First-principles data

Task: estimate the DFT (r2SCAN) result for P trapped at a vacancy in Pt (Fm-3m) (remark: not checked against measurements; run without spin, though r2SCAN would give the crystal moments).
Answer: log₁₀(N_vac/N_host) for a trapped P fraction of 0.5 at T = 100 °C -16.5, log₁₀(N_vac/N_host) for a trapped P fraction of 0.5 at T = 400 °C -9.9 and log₁₀(N_vac/N_host) for a trapped P fraction of 0.5 at T = 800 °C -6.9